First-principles data

GGA-PBEsol run on LuNiAl₂ intermetallic (Cmcm, #63), (001) surface, 6.8 Å thick film finished: surface energy = 1.99 J/m2
DFT-LDA run on K2Pb2AsSb (P3m1), (11-20) surface, 4.4 Å film (remark: doubtful: it includes the strain energy of another functional's geometry) finished: surface energy = 0.36 J/m2
DFT-LDA run on CaSnO3 (Pnma), (100) surface, 5.7 Å film (remark: doubtful: it includes the strain energy of another functional's geometry) finished: surface energy = 1.35 J/m2
r²SCAN run on CaSn₂Bi₂ intermetallic (Cmcm, #63), (001) surface, 6.9 Å thick film (remark: doubtful: it includes the strain energy of another functional's geometry) finished: surface energy = 0.50 J/m2
r²SCAN run on Cu₂GeSeTe₂ (100) (Imm2, #44), 4.2 Å thick film finished: surface energy = 0.30 J/m2
BEEF-vdW run on TiMoC₂ (titanium molybdenum carbide) (R3̄m, #166), (101̄0) surface, 4.4 Å thick film (remark: doubtful: it includes the strain energy of another functional's geometry) finished: surface energy = 3.36 J/m2
HISS run on Mg₂Cd₃S₃Se₂ (100) (Imm2, #44), 4.2 Å thick film (remark: doubtful: it includes the strain energy of another functional's geometry) finished: surface energy = 0.40 J/m2
GGA-PBEsol run on Ti₂Rh intermetallic (I4/mmm, #139), (001) surface, 19.4 Å thick film finished: surface energy = 2.84 J/m2
HSE run on IrCo (I41/amd), (001) surface, 9.3 Å film (remark: doubtful: it includes the strain energy of another functional's geometry) finished: surface energy = 2.37 J/m2
GGA-PBEsol run on Ba3Ag2Sn2 (C2/m), (010) surface, 7.4 Å film finished: surface energy = 0.66 J/m2
r2SCAN+D3(BJ)-ATM run on K₂AuAgO₄ (potassium gold silver oxide) (Amm2, #38), (010) surface, 6.4 Å thick film (remark: doubtful: it includes the strain energy of another functional's geometry) finished: surface energy = 0.33 J/m2
HSE run on Ca₃RhSn₃ intermetallic (C2/m, #12), (110) surface, 8.4 Å thick film (remark: doubtful: it includes the strain energy of another functional's geometry) finished: surface energy = 0.84 J/m2
SevenNet-0 (machine-learned potential) run on Cs₃AuGe₄ (cesium gold germanide) (Pmmn, #59), (001) surface, 12.2 Å thick film finished: surface energy = 0.23 J/m2
HSE run on YIr₄Ga₆ intermetallic (I4̄2m, #121), (001) surface, 13.8 Å thick film (remark: doubtful: it includes the strain energy of another functional's geometry) finished: surface energy = 1.71 J/m2
HSE run on ZrTa₂WC₄ (zirconium tantalum tungsten carbide) (I4̄m2, #119), (100) surface, 11.2 Å thick film (remark: doubtful: it includes the strain energy of another functional's geometry) finished: surface energy = 1.47 J/m2
r2SCAN+SOC run on NbCuSn (Pnma), (001) surface, 11.8 Å film (remark: doubtful: it includes the strain energy of another functional's geometry) finished: surface energy = 1.57 J/m2
r2SCAN+D3(BJ)-ATM run on Sc₂HfIn₃ intermetallic (P4/mmm, #123), (101) surface, 9.2 Å thick film finished: surface energy = 1.54 J/m2
N12 run on Pt₃Cu intermetallic (R3̄m, #166), (101̄0) surface, 5.5 Å thick film (remark: doubtful: it includes the strain energy of another functional's geometry) finished: surface energy = 2.00 J/m2
HISS run on Cr₃CN (110) (Cmcm, #63), 7.9 Å thick film (remark: doubtful: it includes the strain energy of another functional's geometry) finished: surface energy = 2.56 J/m2
GGA-PBEsol run on CsKPdH₄ (cesium potassium palladium hydride) (I4̄m2, #119), (100) surface, 9.1 Å thick film finished: surface energy = 0.15 J/m2
PET-OMat-S (machine-learned potential) run on ThCl₄ (thorium chloride) (I4₁/a, #88), (001) surface, 12.8 Å thick film finished: surface energy = 0.14 J/m2
MACE-MPA-0 (machine-learned potential) run on ScCoGe (scandium cobalt germanide) (P6̄2m, #189), (101̄0) surface, 22.0 Å thick film finished: surface energy = 1.82 J/m2
HSE run on Ba₂NH (112̄0) (P3̄m1, #164), 9.6 Å thick film finished: surface energy = 0.56 J/m2
DFT-LDA run on Ca4Mg5Sc (P4/mmm), (110) surface, 5.4 Å film (remark: doubtful: it includes the strain energy of another functional's geometry) finished: surface energy = 0.81 J/m2
r2SCAN+SOC run on WMo₂AlN₄ (tungsten molybdenum aluminum nitride) (P3m1, #156), (112̄0) surface, 5.9 Å thick film (remark: doubtful: it includes the strain energy of another functional's geometry) finished: surface energy = 1.36 J/m2
PET-OMAD-S (machine-learned potential) run on Ta₂WMo intermetallic (P4mm, #99), (110) surface, 6.8 Å thick film finished: surface energy = 3.00 J/m2
HSE run on Pb₃Se₂Te (110) (P2/m, #10), 11.4 Å thick film finished: surface energy = 0.32 J/m2
TM run on YSc₄ intermetallic (I4/m, #87), (110) surface, 5.2 Å thick film (remark: doubtful: it includes the strain energy of another functional's geometry) finished: surface energy = 1.51 J/m2
HSE run on BaSrTe₂ (barium strontium telluride) (P4/mmm, #123), (110) surface, 6.8 Å thick film finished: surface energy = 0.26 J/m2
GGA-PBEsol run on La₃AuZn₂ intermetallic (P4/mmm, #123), (110) surface, 7.9 Å thick film finished: surface energy = 0.93 J/m2
rVV10 run on Li₂ZnSi (lithium zinc silicide) (P6₃/mmc, #194), (0001) surface, 4.1 Å thick film finished: surface energy = 0.51 J/m2
r2SCAN+D3(BJ) run on LaRhSb₂ (lanthanum rhodium antimonide) (P4/nmm, #129), (101) surface, 12.0 Å thick film finished: surface energy = 0.94 J/m2